AlSiSe3 (R-3) / r²SCAN / net magnetization: 0.00 μB/atom
Y4NiGa3 (Pmm2) / r²SCAN / bulk modulus K: 72 GPa
MgHg4Te5 (I-4m2), temperature: 100 / r²SCAN (remark: without scattering by electrons) / max. principal κL (100 K, BTE, r2SCAN): 3.17 W/m·K / isotope-pure κph at T = 100 K, averaged over directions (BTE, r2SCAN): 2.85 W/m·K / lattice thermal conductivity along the a axis at 100 K from the Boltzmann transport equation with r2SCAN: 3.17 W/m·K / BTE-calculated b-direction phonon thermal conductivity κph at 100 K in r2SCAN: 3.17 W/m·K / lattice thermal conductivity along the c axis at 100 K (BTE, r2SCAN): 2.05 W/m·K
ZrBi (Cmcm), gap: HSE06, wavelength: 365, period: 100, width: 30, height: 150 / Meep, on r2SCAN / wire-grid PER at 365 nm: 37.6 dB / wire-grid polarizer transmittance at 365 nm: 63 %